Relaxed structures from a DFT study of interstitial Ag at the Te core of the Frank partial of interstitial type in CdTe (F-43m)

They can include metastable forms and reference structures, such as a clean host or a free molecule. Learned potentials proposed many of the starting structures, and made any amorphous part.

Carriers that the clean core traps (312 Cd and 312 Te atoms, charge +2, net moment 1.8 μB), relaxed in r2SCAN:
624
Lattice="24.1519 -24.6526 0.0031 23.9229 24.6526 -0.1369 0 0 18.5481" pbc="T T T"
Cd 33.569 0.407 -0.058
Cd 41.631 2.287 -0.078
Te 33.53 3.346 -0.072
Cd 28.014 4.24 -0.054
Cd 35.831 5.076 -0.058
Te 19.856 7.133 -0.054
Te 28.036 7.093 -0.083
Cd 22.58 8.004 -0.07
Cd 30.704 8.119 -0.11
Te 22.672 10.856 -0.088
Cd 25.365 11.786 -0.103
Cd 17.408 12.175 -0.067
Te 17.388 15.009 -0.092
Te 27.919 -15.61 -0.027
Cd 30.609 -14.754 -0.022
Te 14.686 -12.526 0.006
Te 30.626 -11.935 -0.026
Te 22.634 -11.828 -0.027
Cd 17.255 -11.255 -0.012
Cd 33.394 -11.338 -0.025
Cd 25.302 -10.847 -0.03
Te 33.357 -8.478 -0.028
Te 17.362 -8.412 -0.009
Cd 12.053 -8.165 0.017
Te 25.345 -8.007 -0.03
Cd 36.132 -7.955 -0.02
Cd 19.94 -7.163 -0.023
Cd 28.044 -7.103 -0.03
Te 12.225 -5.337 0.047
Cd 6.768 -5.109 0.01
Te 36.084 -5.057 0.016
Te 19.968 -4.304 -0.021
Te 28.112 -4.251 -0.028
Cd 30.845 -3.418 -0.022
Cd 22.642 -3.307 -0.026
Te 6.715 -2.288 0
Te 22.62 -0.45 -0.031
Te 30.872 -0.53 0.003
Cd 17.053 0.313 -0.029
Cd 25.338 0.461 -0.025
Te 17.006 3.326 0.025
Te 25.3 3.312 -0.047
Cd 19.735 4.25 -0.028
Te 11.845 8.561 0.029
Cd 14.684 8.773 -0.023
Te 14.626 11.647 -0.039
Cd 11.809 5.802 0.297
Cd 37.742 1.97 1.076
Cd 40.563 -1.412 2.021
Te 8.059 1.558 2.009
Te 43.164 -2.374 2.126
Cd 13.678 -1.032 2.098
Cd 45.48 2.395 2.138
Te 40.249 -5.819 2.202
Cd 43.007 -5.187 2.178
Te 16.007 -4.681 2.239
Cd 8.062 -1.24 2.226
Te 40.329 1.369 2.23
Cd 5.357 2.396 2.179
Te 12.846 4.117 2.239
Cd 32.107 4.305 2.243
Te 37.371 4.485 2.235
Cd 39.931 5.76 2.154
Te 32.094 7.197 2.208
Cd 26.654 8.017 2.235
Cd 34.548 8.692 2.155
Te 26.725 10.866 2.215
Te 34.687 11.532 2.181
Cd 21.37 11.849 2.232
Cd 29.388 11.894 2.199
Te 21.415 14.688 2.209
Te 29.457 14.747 2.187
Cd 24.106 15.59 2.197
Cd 16.087 16.008 2.227
Cd 32.043 15.957 2.183
Te 24.112 18.425 2.175
Cd 26.765 19.408 2.177
Cd 24.14 23.223 2.152
Te 24.185 -23.261 2.274
Te 21.375 -19.449 2.296
Te 29.189 -19.444 2.272
Cd 24.005 -18.419 2.289
Te 16 -16.08 2.311
Te 31.913 -15.742 2.285
Te 23.955 -15.597 2.291
Cd 18.601 -14.906 2.298
Cd 26.613 -14.626 2.286
Te 34.68 -12.342 2.318
Te 18.654 -12.076 2.302
Te 26.634 -11.797 2.29
Cd 13.287 -11.75 2.328
Cd 21.267 -10.927 2.292
Cd 29.334 -10.918 2.29
Te 37.426 -9.042 2.293
Te 21.315 -8.081 2.292
Te 29.375 -8.08 2.29
Cd 15.948 -7.538 2.278
Cd 32.123 -7.34 2.288
Cd 23.984 -7.08 2.291
Te 8.227 -5.865 2.304
Te 32.166 -4.461 2.296
Te 24.035 -4.23 2.287
Cd 34.944 -3.795 2.347
Cd 18.563 -3.397 2.298
Cd 26.738 -3.312 2.292
Te 2.848 -2.406 2.315
Te 34.954 -0.816 2.323
Te 18.502 -0.512 2.297
Te 26.757 -0.458 2.291
Cd 29.474 0.449 2.319
Cd 21.205 0.47 2.283
Te 21.156 3.331 2.288
Te 29.426 3.309 2.267
Cd 23.891 4.224 2.275
Cd 15.636 4.587 2.269
Cd 7.684 6.103 2.275
Te 23.953 7.074 2.25
Te 15.827 7.508 2.282
Cd 18.582 8.21 2.265
Te 18.638 11.07 2.252
Cd 13.335 12.736 2.281
Te 13.429 -8.912 2.356
Cd 10.8 -4.602 2.36
Te 10.873 -1.763 2.446
Cd 10.528 9.483 2.379
Cd 37.129 -0.071 4.049
Te 39.112 -2.084 4.351
Cd 25.49 -22.238 4.55
Cd 38.908 -4.885 4.522
Cd 44.421 -1.428 4.454
Te 3.985 1.44 4.481
Te 44.256 1.379 4.463
Cd 8.96 2.368 4.537
Te 41.366 5.071 4.482
Cd 11.768 5.479 4.45
Te 35.961 7.918 4.471
Cd 30.705 8.121 4.527
Cd 38.491 9.284 4.493
Te 22.678 10.856 4.549
Te 30.76 10.989 4.517
Cd 25.37 11.792 4.534
Cd 33.292 12.328 4.502
Te 25.431 14.636 4.513
Te 17.372 14.987 4.547
Cd 28.092 15.636 4.505
Cd 20.122 15.676 4.526
Te 20.139 18.501 4.497
Te 28.112 18.478 4.485
Cd 22.822 19.396 4.495
Te 22.885 22.231 4.469
Te 25.289 -19.415 4.599
Cd 20.067 -18.524 4.62
Cd 27.929 -18.436 4.591
Te 19.997 -15.717 4.619
Te 27.914 -15.617 4.598
Cd 30.599 -14.755 4.585
Cd 22.63 -14.653 4.612
Te 14.698 -12.535 4.634
Te 30.624 -11.935 4.606
Te 22.632 -11.824 4.614
Cd 33.384 -11.303 4.633
Cd 17.254 -11.233 4.61
Cd 25.302 -10.846 4.611
Te 9.506 -9.485 4.645
Te 33.357 -8.454 4.614
Te 17.345 -8.389 4.595
Te 25.346 -8.006 4.611
Cd 36.137 -7.95 4.615
Cd 19.936 -7.176 4.61
Cd 28.047 -7.102 4.612
Cd 6.801 -5.078 4.6
Te 19.977 -4.316 4.598
Te 28.112 -4.25 4.613
Cd 14.693 -3.931 4.63
Cd 30.845 -3.422 4.614
Cd 22.648 -3.307 4.601
Te 6.836 -2.247 4.567
Cd 4.156 -1.378 4.604
Te 22.629 -0.452 4.594
Te 30.872 -0.531 4.642
Cd 17.1 0.409 4.623
Cd 33.568 0.406 4.579
Cd 25.345 0.461 4.606
Cd 41.613 2.287 4.579
Te 25.305 3.312 4.593
Te 33.53 3.346 4.565
Te 16.959 3.364 4.586
Cd 19.715 4.25 4.597
Cd 28.018 4.241 4.584
Cd 35.828 5.081 4.576
Te 8.959 5.172 4.599
Te 19.855 7.133 4.586
Te 28.037 7.094 4.552
Cd 22.581 8.003 4.571
Te 11.829 8.325 4.632
Cd 14.637 8.738 4.585
Te 14.591 11.609 4.6
Cd 17.374 12.149 4.566
Cd 12.029 -8.116 4.673
Te 12.139 -5.281 4.748
Te 36.087 -5.051 4.652
Te 14.577 -1.074 4.689
Te 11.703 1.769 4.941
Cd 11.541 -1.091 5.072
Cd 37.725 1.983 5.689
Cd 40.554 -1.412 6.667
Te 40.242 -5.821 6.839
Cd 43 -5.188 6.817
Te 43.154 -2.375 6.772
Te 7.659 1.399 6.799
Cd 45.538 2.384 6.763
Cd 39.928 5.769 6.794
Te 32.093 7.195 6.845
Cd 34.549 8.683 6.794
Te 34.687 11.523 6.818
Cd 29.387 11.893 6.836
Te 21.416 14.684 6.842
Te 29.451 14.745 6.826
Cd 24.108 15.588 6.83
Cd 32.029 15.969 6.821
Te 24.129 18.425 6.807
Cd 26.784 19.412 6.801
Cd 24.168 23.238 6.767
Te 24.256 -23.243 6.891
Te 21.383 -19.459 6.931
Te 29.192 -19.396 6.923
Cd 24.008 -18.424 6.916
Te 31.897 -15.702 6.916
Te 23.962 -15.601 6.926
Cd 18.594 -14.892 6.931
Cd 26.625 -14.636 6.923
Te 34.684 -12.384 6.929
Te 18.643 -12.061 6.933
Te 26.636 -11.805 6.927
Cd 21.261 -10.924 6.933
Cd 29.335 -10.927 6.927
Te 37.421 -9.046 6.929
Te 21.309 -8.078 6.931
Te 29.376 -8.086 6.929
Cd 15.976 -7.603 6.942
Cd 32.122 -7.334 6.936
Cd 23.979 -7.076 6.927
Te 16.093 -4.753 6.929
Te 32.167 -4.457 6.936
Te 24.025 -4.227 6.926
Cd 18.609 -3.383 6.917
Cd 26.73 -3.311 6.93
Te 2.879 -2.398 6.907
Te 18.544 -0.505 6.918
Te 26.75 -0.457 6.931
Cd 21.233 0.476 6.912
Te 40.299 1.367 6.876
Cd 5.055 2.448 6.878
Te 21.148 3.336 6.915
Te 29.426 3.307 6.905
Cd 23.883 4.225 6.907
Cd 32.107 4.303 6.88
Te 37.369 4.49 6.869
Cd 7.703 6.158 6.907
Te 23.957 7.075 6.888
Te 15.8 7.493 6.919
Cd 26.657 8.018 6.871
Cd 18.575 8.206 6.902
Cd 10.53 9.421 6.921
Te 26.725 10.866 6.852
Te 18.63 11.064 6.885
Cd 21.366 11.844 6.865
Cd 13.33 12.735 6.921
Cd 16.082 16.005 6.863
Te 15.995 -16.072 6.952
Cd 13.292 -11.771 6.95
Te 13.441 -8.937 6.968
Te 8.168 -5.853 6.95
Cd 34.946 -3.795 6.984
Cd 8.071 -1.411 6.955
Te 34.956 -0.814 6.961
Cd 29.468 0.447 6.956
Cd 15.898 4.538 6.977
Cd 10.695 -4.521 7.079
Te 12.968 4.72 7.104
Te 10.749 -1.749 7.592
Te 12.003 2.136 7.653
Cd 37.131 -0.067 8.688
Te 14.537 -0.914 8.822
Cd 9.203 2.525 8.806
Te 39.104 -2.09 8.993
Cd 44.443 -1.429 9.086
Te 44.274 1.379 9.079
Te 41.371 5.069 9.114
Te 35.962 7.915 9.111
Cd 38.486 9.293 9.137
Cd 33.291 12.328 9.135
Cd 28.08 15.624 9.145
Te 20.152 18.511 9.13
Te 28.08 18.463 9.133
Cd 22.835 19.405 9.122
Te 22.911 22.239 9.088
Cd 25.436 -22.225 9.25
Te 25.277 -19.405 9.242
Cd 20.07 -18.521 9.249
Cd 27.917 -18.427 9.243
Te 19.995 -15.714 9.247
Te 27.919 -15.61 9.247
Cd 22.63 -14.659 9.243
Te 30.626 -11.935 9.248
Te 22.634 -11.828 9.247
Cd 33.393 -11.338 9.25
Cd 25.302 -10.847 9.244
Te 33.357 -8.478 9.246
Te 25.344 -8.007 9.244
Cd 28.044 -7.103 9.244
Cd 38.905 -4.892 9.162
Te 28.112 -4.251 9.246
Cd 14.671 -3.757 9.158
Cd 22.642 -3.307 9.248
Te 22.619 -0.45 9.243
Cd 17.054 0.314 9.246
Cd 33.568 0.406 9.217
Cd 25.337 0.461 9.249
Te 3.914 1.427 9.228
Cd 41.631 2.286 9.196
Te 25.3 3.312 9.227
Te 33.529 3.345 9.202
Cd 19.735 4.25 9.246
Cd 28.013 4.24 9.22
Cd 35.83 5.076 9.215
Te 9.043 5.265 9.216
Te 19.856 7.133 9.219
Te 28.036 7.093 9.191
Cd 22.58 8.004 9.204
Cd 30.703 8.119 9.164
Te 22.672 10.855 9.186
Te 30.76 10.988 9.154
Te 14.626 11.647 9.235
Cd 25.364 11.786 9.17
Cd 17.408 12.175 9.207
Te 25.42 14.63 9.152
Te 17.388 15.009 9.182
Cd 20.139 15.688 9.161
Cd 30.609 -14.754 9.252
Te 14.686 -12.526 9.28
Cd 17.255 -11.255 9.262
Te 9.509 -9.487 9.27
Te 17.362 -8.412 9.264
Cd 12.053 -8.16 9.291
Cd 36.132 -7.955 9.254
Cd 19.939 -7.163 9.251
Te 12.223 -5.333 9.321
Cd 6.769 -5.11 9.284
Te 36.084 -5.057 9.29
Te 19.968 -4.304 9.253
Cd 30.844 -3.419 9.252
Te 6.717 -2.289 9.274
Cd 4.06 -1.391 9.259
Te 30.871 -0.53 9.277
Te 17.007 3.326 9.3
Te 11.845 8.563 9.302
Cd 14.684 8.773 9.251
Cd 11.812 5.804 9.57
Cd 37.744 1.969 10.35
Cd 40.562 -1.413 11.296
Te 8.058 1.555 11.281
Te 43.164 -2.374 11.399
Cd 13.673 -1.035 11.369
Cd 45.48 2.394 11.413
Cd 39.931 5.76 11.427
Cd 34.548 8.692 11.429
Te 24.113 18.425 11.449
Cd 24.14 23.222 11.426
Te 24.185 -23.261 11.548
Te 29.191 -19.444 11.546
Te 40.248 -5.819 11.476
Cd 43.007 -5.187 11.452
Te 16.008 -4.684 11.512
Cd 8.062 -1.242 11.502
Te 40.329 1.368 11.504
Cd 5.357 2.397 11.453
Te 29.425 3.309 11.541
Te 12.847 4.117 11.513
Cd 23.891 4.223 11.549
Cd 32.107 4.305 11.517
Te 37.37 4.484 11.507
Cd 15.637 4.589 11.542
Cd 7.688 6.101 11.549
Te 23.953 7.074 11.524
Te 32.094 7.197 11.482
Cd 26.653 8.017 11.509
Cd 18.584 8.21 11.539
Te 26.725 10.865 11.489
Te 18.638 11.071 11.526
Te 34.686 11.532 11.455
Cd 21.37 11.849 11.506
Cd 29.388 11.894 11.473
Te 21.415 14.688 11.483
Te 29.457 14.746 11.461
Cd 24.106 15.589 11.471
Cd 16.087 16.008 11.501
Cd 32.043 15.956 11.457
Cd 26.765 19.408 11.451
Te 21.375 -19.449 11.57
Cd 24.005 -18.419 11.564
Te 16 -16.081 11.585
Te 31.914 -15.743 11.559
Te 23.955 -15.597 11.565
Cd 18.601 -14.907 11.572
Cd 26.613 -14.626 11.56
Te 34.68 -12.342 11.592
Te 18.654 -12.077 11.576
Te 26.634 -11.797 11.564
Cd 13.287 -11.75 11.601
Cd 21.266 -10.927 11.566
Cd 29.334 -10.918 11.564
Te 37.426 -9.043 11.567
Te 13.428 -8.913 11.628
Te 21.315 -8.082 11.566
Te 29.374 -8.08 11.564
Cd 15.948 -7.54 11.552
Cd 32.123 -7.341 11.562
Cd 23.984 -7.08 11.565
Te 8.226 -5.865 11.578
Cd 10.8 -4.603 11.638
Te 32.165 -4.462 11.57
Te 24.034 -4.231 11.561
Cd 34.943 -3.796 11.621
Cd 18.563 -3.397 11.573
Cd 26.737 -3.312 11.566
Te 2.849 -2.406 11.589
Te 34.953 -0.816 11.598
Te 18.502 -0.512 11.572
Te 26.756 -0.458 11.565
Cd 29.473 0.449 11.593
Cd 21.205 0.47 11.557
Te 21.156 3.33 11.562
Te 15.828 7.51 11.556
Cd 13.335 12.736 11.555
Te 10.873 -1.765 11.731
Cd 10.528 9.483 11.652
Cd 37.128 -0.073 13.327
Te 39.111 -2.085 13.625
Cd 44.42 -1.429 13.728
Te 44.256 1.378 13.737
Cd 11.77 5.48 13.722
Te 35.961 7.917 13.745
Te 22.884 22.23 13.743
Cd 25.491 -22.238 13.824
Cd 38.908 -4.886 13.796
Te 6.835 -2.248 13.842
Te 3.986 1.44 13.755
Cd 8.959 2.364 13.809
Te 33.529 3.345 13.838
Cd 35.828 5.08 13.85
Te 41.365 5.07 13.756
Te 28.037 7.094 13.826
Cd 22.581 8.003 13.844
Cd 30.704 8.12 13.801
Cd 38.491 9.283 13.767
Te 22.678 10.855 13.823
Te 30.759 10.988 13.791
Cd 25.37 11.792 13.808
Cd 17.374 12.148 13.84
Cd 33.291 12.328 13.776
Te 25.431 14.636 13.787
Te 17.372 14.987 13.821
Cd 28.092 15.636 13.779
Cd 20.122 15.676 13.8
Te 20.139 18.5 13.771
Te 28.111 18.478 13.76
Cd 22.822 19.396 13.769
Te 25.29 -19.416 13.873
Cd 20.066 -18.525 13.894
Cd 27.93 -18.437 13.865
Te 19.997 -15.718 13.893
Te 27.914 -15.617 13.872
Cd 30.6 -14.756 13.858
Cd 22.629 -14.654 13.886
Te 14.697 -12.535 13.907
Te 30.624 -11.935 13.88
Te 22.632 -11.824 13.888
Cd 33.383 -11.304 13.908
Cd 17.254 -11.234 13.884
Cd 25.302 -10.846 13.885
Te 9.506 -9.486 13.919
Te 33.356 -8.454 13.889
Te 17.344 -8.39 13.87
Cd 12.03 -8.12 13.948
Te 25.346 -8.006 13.885
Cd 36.136 -7.951 13.889
Cd 19.936 -7.177 13.884
Cd 28.046 -7.103 13.886
Cd 6.801 -5.08 13.874
Te 36.087 -5.052 13.926
Te 19.977 -4.317 13.872
Te 28.111 -4.251 13.887
Cd 14.694 -3.936 13.903
Cd 30.845 -3.422 13.888
Cd 22.648 -3.308 13.876
Cd 4.155 -1.378 13.879
Te 22.629 -0.452 13.868
Te 30.871 -0.532 13.916
Cd 17.102 0.412 13.898
Cd 33.567 0.406 13.854
Cd 25.344 0.461 13.88
Cd 41.613 2.286 13.854
Te 25.305 3.312 13.868
Te 16.96 3.366 13.86
Cd 19.717 4.25 13.871
Cd 28.017 4.241 13.859
Te 8.961 5.169 13.873
Te 19.855 7.133 13.859
Te 11.828 8.325 13.906
Cd 14.636 8.738 13.86
Te 14.591 11.608 13.874
Te 12.14 -5.285 14.024
Te 14.581 -1.078 13.959
Te 11.701 1.762 14.211
Cd 11.556 -1.097 14.357
Cd 37.724 1.982 14.967
Cd 40.552 -1.413 15.941
Te 43.153 -2.374 16.046
Cd 45.538 2.383 16.037
Cd 24.167 23.238 16.041
Te 40.243 -5.822 16.113
Cd 43 -5.188 16.091
Te 7.658 1.396 16.072
Te 37.368 4.491 16.143
Cd 39.927 5.769 16.068
Te 32.092 7.195 16.119
Cd 26.657 8.017 16.145
Cd 34.549 8.683 16.068
Te 26.724 10.865 16.127
Te 34.687 11.522 16.092
Cd 21.366 11.844 16.139
Cd 29.387 11.892 16.11
Te 21.416 14.684 16.116
Te 29.45 14.744 16.101
Cd 24.108 15.588 16.104
Cd 16.082 16.005 16.137
Cd 32.028 15.968 16.095
Te 24.129 18.425 16.081
Cd 26.784 19.412 16.076
Te 24.256 -23.243 16.165
Te 21.383 -19.46 16.205
Te 29.194 -19.397 16.196
Cd 24.008 -18.424 16.189
Te 15.995 -16.072 16.226
Te 31.897 -15.701 16.19
Te 23.962 -15.601 16.2
Cd 18.594 -14.892 16.206
Cd 26.624 -14.636 16.197
Te 34.684 -12.385 16.203
Te 18.643 -12.062 16.207
Cd 13.292 -11.774 16.225
Te 26.635 -11.805 16.201
Cd 21.26 -10.924 16.207
Cd 29.334 -10.928 16.201
Te 37.421 -9.046 16.203
Te 13.442 -8.94 16.242
Te 21.309 -8.078 16.205
Te 29.376 -8.087 16.203
Cd 15.977 -7.604 16.217
Cd 32.121 -7.334 16.21
Cd 23.979 -7.076 16.201
Te 8.167 -5.854 16.225
Te 16.093 -4.753 16.204
Te 32.167 -4.457 16.21
Te 24.026 -4.227 16.2
Cd 18.609 -3.384 16.191
Cd 26.73 -3.311 16.204
Te 2.878 -2.399 16.181
Cd 8.073 -1.414 16.229
Te 34.957 -0.814 16.234
Te 18.545 -0.506 16.193
Te 26.75 -0.457 16.205
Cd 29.468 0.447 16.23
Cd 21.233 0.476 16.186
Te 40.299 1.366 16.15
Cd 5.056 2.448 16.152
Te 21.148 3.336 16.19
Te 29.426 3.307 16.179
Cd 23.883 4.225 16.182
Cd 32.107 4.304 16.154
Cd 7.704 6.159 16.179
Te 23.957 7.075 16.162
Te 15.802 7.495 16.193
Cd 18.577 8.207 16.176
Cd 10.53 9.42 16.197
Te 18.63 11.065 16.159
Cd 13.33 12.735 16.195
Cd 34.946 -3.795 16.258
Cd 15.898 4.541 16.251
Cd 10.695 -4.524 16.355
Te 12.967 4.723 16.378
Te 10.748 -1.754 16.873
Te 11.997 2.141 16.92
Cd 37.129 -0.066 17.966
Te 14.534 -0.912 18.096
Cd 9.198 2.528 18.078
Te 39.103 -2.09 18.268
Cd 38.905 -4.892 18.436
Cd 14.67 -3.755 18.432
Cd 44.442 -1.429 18.359
Te 44.274 1.379 18.353
Te 41.37 5.07 18.388
Te 35.962 7.915 18.386
Cd 38.487 9.293 18.411
Te 30.76 10.988 18.428
Cd 33.291 12.328 18.409
Te 25.42 14.63 18.426
Cd 28.08 15.625 18.419
Cd 20.139 15.688 18.435
Te 20.152 18.511 18.404
Te 28.081 18.464 18.407
Cd 22.835 19.405 18.396
Te 22.911 22.239 18.362
Cd 25.435 -22.224 18.524
Te 25.277 -19.404 18.515
Cd 20.07 -18.521 18.522
Cd 27.917 -18.428 18.516
Te 19.995 -15.714 18.521
Cd 22.63 -14.658 18.517
Te 9.508 -9.487 18.544
Cd 4.059 -1.391 18.533
Te 3.913 1.428 18.503
Te 9.04 5.267 18.49
